## α-cristobalite SiO2(101) with 4.9 single silanols per nm², loss peak (mostly the O-H stretch of hydrogen-bonded OH bonded to Si; the lower in wavenumber of 2 such) in the infrared difference spectrum (after less before, reacting groups only, field normal to the surface, 20 cm-1 line width) of the step Zr-O-H* + HfCl4 → Zr-O-HfCl3* + HCl (earlier: ZrCl4 binds at O-H and loses Cl as HCl, then H2O replaces the grafted group's Cl with OH, releasing HCl (three times)), 1.6 nm² cell
r²SCAN+rVV10 results
remark: such values missed their lab check in r2SCAN+rVV10; the product may have lower forms
ν̃_harm: 3334 cm⁻¹

## cluster of 4 Ta atoms on Si(111) with each top Si atom bonded to one CH3, lowest form found, unreacted with the surface
PBEsol results
remark: the same calculation in r2SCAN+rVV10 missed its lab check; may include a change of the surface itself; includes a change of depth between the clusters; rests on an intact structure that is metastable against reacting with the surface
reaction energy for cluster(N) → cluster(N−1) + isolated adatom, all adsorbed: 5.76 eV

## A-type lanthana, fluorine substitutional on oxygen paired with a zirconium substitutional on lanthanum, charge +1, spin 1/2, on the O site with 6 La at a mean 2.73 Å, about C1 symmetry, nucleus: O with 1 Zr at 2.16 Å and 3 La at 2.49 to 2.64 Å, 2.16 Å from the atom with the most spin
r²SCAN on HSE06 geometries results
¹⁷O nuclear quadrupole coupling e²Qq/h: -0.69 MHz
spin density integrated over the atom's Voronoi cell: 0.019 electrons

## RuSi (Pm-3m), in shear on (001) along [100], other stresses relaxed
RPBE results
remark: the same calculation in r2SCAN missed its lab check; in r2SCAN an instability sets in before the peak
ideal shear strength τ_max (first peak of true stress vs. strain): 22.0 GPa

## bare (001) surface of the monoclinic polymorph of HfO2, ordered monolayer of the thiol C6H5F9S (R-SH → RS* + H*, R = 1H,1H,2H,2H-perfluorohexyl, H* on a surface anion)
rev-vdW-DF2 results
remark: this kind of calculation missed its lab check; at one density or more, includes a rearrangement of the surface
surface density that minimises the energy per adsorbed molecule (1.9, 2.53 and 3.79 compared): 1.90 molecules/nm²

## amorphous InGaZnO4 with 6.9 OH per nm², surface Ga atom (bonded to 4 O, and to O of the adsorbate; 2.2 Å below the adsorbate-free surface's top heavy atom) beside the adsorbed product of the step O-InCl2* + H2O → O-InCl(OH)* + HCl (earlier: InCl3 monomer binds at O-H and loses Cl as HCl), coverage 0.86 per nm²
r²SCAN on r²SCAN+rVV10 geometries results
remark: one small patch, and a learned potential made the glass; the surface is metastable, as it has a lower form; the product may have lower forms
Q_Bader of Ga (ground state): 1.94 e
Bader charge of Ga with the core hole (hole charge included): 2.33 e

## anatase titania, interstitial argon, in the lowest form on its migration path
HSE06 results
remark: a rival form or path lies close; not checked against measurements
lowest eigenvalue of the elastic dipole tensor in charge state 0 (positive for lattice expansion): 12.1 eV
second-largest principal component of the elastic dipole tensor for charge state 0 (positive if the defect expands the lattice): 14.4 eV
maximum eigenvalue of the elastic dipole tensor Pij for q = 0 (positive = expansive): 16.9 eV

## (0001) surface of β-Si3N4 terminated by OH (6.0 nm⁻²) and NH (6.0 nm⁻²), etch step (*N)Si(OH)3 + H2O(g) + H2O(g) → *NH + H2O(g) + Si(OH)4(g) (H2O breaking the last Si-N back bond, with a second H2O as the proton's relay; once the site has reacted with 2 H2O), 1.50 nm² cell
rev-vdW-DF2//r²SCAN+rVV10 results
remark: not checked against measurements; the reference surface relaxed to a lower form; the surface is metastable, as it has a lower form
ΔE_ads of the co-adsorbed reactant pair (negative if favorable): -1.14 eV
energy of reaction for infinitely separated reactants and products: -0.03 eV
relative energy of the adsorbed product state (separated reactants = 0): -1.45 eV
product desorption energy (total for both gas molecules): 1.42 eV

## hydroxylated β-Ga2O3(010) at a terminal OH coverage of 5.8 nm⁻² and a bridging OH coverage of 5.8 nm⁻², C atom (bonded to 3 H and O) of intact adsorbed MeOH, coverage 0.73 per nm²
PBEsol ΔSCF on r²SCAN+rVV10 geometries results
remark: not checked against measurements
C 1s CLS (reference: C bonded to 3 H and O in gas-phase MeOH): -0.70 eV

## HfZrO4 (HZO) (No. 7), aluminum substitutional on hafnium paired with a lanthanum substitutional on zirconium, polar orthorhombic phase, Hf and Zr in alternate (001) planes, charge -1, spin 1/2, about C1 symmetry, nucleus: Al with 5 O at 1.84 to 1.98 Å, part of the defect, 1.87 Å from the atom with the most spin
r²SCAN on HSE06 geometries results
remark: this charge is never the stable one; the isotropic part lacks core polarization
isotropic ²⁷Al HFCC: -9.90 MHz
²⁷Al dipolar hyperfine coupling b (A∥ = a_iso + 2b): 0.96 MHz

## orthorhombic antipolar ZrO2 (space group No. 61, Pbca) containing gadolinium on 12.5% of its cation sites and charge-balancing oxygen vacancies on 3.12% of its O sites, clamped to the polar phase's (001) plane at -2% biaxial strain, in its own lowest orientation, one quasi-random Zr28Gd4O62 cell
r²SCAN+rVV10 results
remark: not checked against measurements
short lattice constant of the pseudocubic cell: 5.008 angstrom
intermediate edge length of the pseudocubic cell: 5.187 angstrom
length of the longest pseudocubic cell edge: 5.311 angstrom

## amorphous indium gallium zinc oxide with an atomic ratio of In:Ga:Zn = 2:1:2, O atom (bonded to 1 Ga and 3 Zn; 2.88 Å from the defect) at an O vacancy with one H 3.2 Å away (charge -1; as H on metal; the missing O was bonded to 1 In, 1 Ga and 2 Zn; the metals nearest to the vacant site are Ga at 1.5 Å, In at 1.9 Å, Zn at 2.2 Å, In at 3.0 Å and In at 3.6 Å)
r²SCAN results
remark: such values missed their lab check; a learned potential made the glass; metals trap two of the electrons, and in HSE06 such forms are almost never as stable as charge +1
¹⁷O quadrupole coupling constant (C_Q): -2.78 MHz
EFG asymmetry parameter η: 0.81

## InAl3P4 (indium aluminum phosphide) (No. 215), tantalum substitutional on aluminum, an ordered alloy
r²SCAN with HSE06 band edges results
remark: such peaks were too low in GaN
PL band maximum ħω_max for radiative capture of a VBM hole in charge state 0: 1.23 eV

## AlH3(N(CH3)3) adsorbed on Al/Cu-terminated θ-CuAl2(101)
detailed balance with unit sticking on optB88-vdW//rev-vdW-DF2 results
remark: the same calculation in rev-vdW-DF2 missed its lab check on binding energies; a bond is so stretched that an adsorbate may be little more than its pieces
log10 k_des(200 °C) in s⁻¹: 5.6
log10 k_des(300 °C) in s⁻¹: 7.6
log10 k_des(400 °C) in s⁻¹: 9.0

## monoclinic zirconium dioxide, chlorine substitutional on oxygen paired with interstitial hydrogen, charge -1, spin 1/2, on the O site with 3 Zr at a mean 2.09 Å, about C1 symmetry, nucleus: O with 4 Zr at 2.12 to 2.27 Å, 2.12 Å from the atom with the most spin
PBEsol on HSE06 geometries results
isotropic ¹⁷O HFCC: 2.08 MHz
electron–nuclear dipolar coupling constant T for ¹⁷O (A∥ = A_iso + 2T): -5.30 MHz
¹⁷O nuclear quadrupole coupling e²Qq/h: -0.40 MHz
spin density integrated over the atom's Voronoi cell: 0.057 electrons

## gallium zinc oxide (amorphous, 5 Ga per 1 Zn), Ga atom (bonded to 5 O; to 4 O without the defect; 3.57 Å from the defect) at interstitial H (charge -1; as a hydroxyl; nearest metals Ga at 2.2 Å, Zn at 2.5 Å, Ga at 2.5 Å, Ga at 2.7 Å and Ga at 3.1 Å)
HSE06 on r²SCAN geometries results
remark: such values missed their lab check; a learned potential made the glass; metals trap two of the electrons; includes a lasting rearrangement of the glass
⁷¹Ga quadrupolar coupling constant C_Q: -9.7 MHz

## gallium zinc oxide (amorphous, 2 Ga per 1 Zn), Zn atom (bonded to 4 O; 3.35 Å from the defect) at an O vacancy (charge +2; the missing O was bonded to 2 Ga and 1 Zn; nearest metals Ga at 2.1 Å, Zn at 2.1 Å, Ga at 2.5 Å, Zn at 2.8 Å and Ga at 3.1 Å)
r²SCAN results
remark: not checked against measurements; a learned potential made the glass; includes a lasting rearrangement of the glass; without the cell's charged background, about 0.2 eV higher per unit of positive charge; with the core hole its sign may differ
Zn 1s binding energy shift in the initial-state approximation, relative to the Zn mean in the pristine film: 0.11 eV
initial-state Zn 1s core-level binding energy shift relative to the same atom in the defect-free structure: 0.04 eV

## wurtzite GaN (P63mc), Au on Ga's site, charge -1, spin 1/2, about C3v symmetry, nucleus: Ga with 4 N at 1.88 to 1.96 Å, 3.21 Å from the atom with the most spin, mean of 6 alike
HSE06 results
remark: the isotropic part lacks core polarization
gallium-69 contact hyperfine constant: -4.67 MHz
dipolar hyperfine coupling T(⁶⁹Ga) (A∥ = A_iso + 2T): 0.36 MHz

## gas-phase ligand exchange between Ti(CH3)Br3 and Al(CH3)3 to form Ti(CH3)2Br2 and Al(CH3)2Br
ωB97X-D3(BJ) results
entropy change at 298 K and 1 bar from the separated reactants to the singlet activated complex of step 2 of 2: -188.1 J/(mol K)
zero-point correction to the barrier measured from the separated reactants for step 2 of 2 on the singlet pathway: 6.0 kJ mol⁻¹

## Ga/V co-substituted anatase TiO2 with 1 Ga and 1 V on the Ti sublattice per 16 f.u., lowest arrangement found, stress-free, space group P1, the ideal anatase cell's axes a ≤ b
LDA results
remark: not checked against measurements; the cell is polar, so this may be a frozen ferroelectric's response; includes local shifts around the defects
ionic polarization calculated from formal charges: 3.9 μC/cm2

## Co on the Ni site at the Σ3 (111)[1-10] symmetric tilt grain boundary of CsCl-type NiAl, 1.76 solute atoms per nm²
PBEsol + Landauer transport results
remark: the same calculation in r2SCAN missed its lab check on pure metals' clean boundaries; what a magnetic solute adds depends strongly on the functional; the functionals differ on the solute's moment; may not be converged; its magnetic state is unsure
solute contribution to the specific grain boundary resistance: 0.053 fΩ m²
resistance–area product (RA): 0.732 fΩ m²
mean probability of electron backscattering at the interface: 44.3 %
areal Landauer conductance: 0.6049 ×10¹⁵ S/m²

## α-aluminum oxide, ruthenium substitutional on aluminum, charge -2, spin 1/2, about C1 symmetry, nucleus: Ru with 6 O at 2.10 to 2.30 Å, part of the defect and with the most spin
PBEsol on HSE06 geometries results
remark: this charge is never the stable one
spin density integrated over the atom's Voronoi cell: 0.726 electrons

## InF3(01-12), ligand transfer F* + SOCl2 → Cl* + SOFCl, which hands Cl to a top In atom (originally bonded to 6 F), 1.17 nm² cell
rev-vdW-DF2//r²SCAN+rVV10 results
remark: not checked against measurements
E_ads of the reactant prior to reaction (more negative = stronger binding): -0.49 eV
reaction energy at infinite separation of both reactants and products: -0.33 eV
reaction energy with products still adsorbed, relative to the separated reactants: -0.48 eV
desorption energy of the product molecule: 0.15 eV

## gallium zinc oxide (amorphous, 1 Ga per 2 Zn), O atom (neighbours Ga at 1.89 Å (which has 5 O), Ga at 1.93 Å (5 O), Zn at 1.95 Å (4 O), Zn at 2.38 Å (4 O); 3.98 Å from the defect) at an O vacancy holding two H (charge 0; as two H on metals; the missing O was bonded to 2 Ga and 1 Zn; nearest metals Zn at 1.7 Å, Ga at 2.3 Å, Ga at 2.3 Å, Zn at 3.4 Å and Ga at 3.4 Å)
HSE06 on r²SCAN geometries results
remark: such values missed their lab check; a learned potential made the glass
¹⁷O quadrupole coupling constant (C_Q): 3.88 MHz
EFG asymmetry parameter η: 0.42